DFT results

monoclinic Hf2MnLiF11 (Cm, #8) / DFT-r2SCAN / largest spin moment on one atom 4.640 μB
monoclinic CoHg4O5 (C2/m, #12) / DFT-r2SCAN / magnetic moment 0.3 μB/atom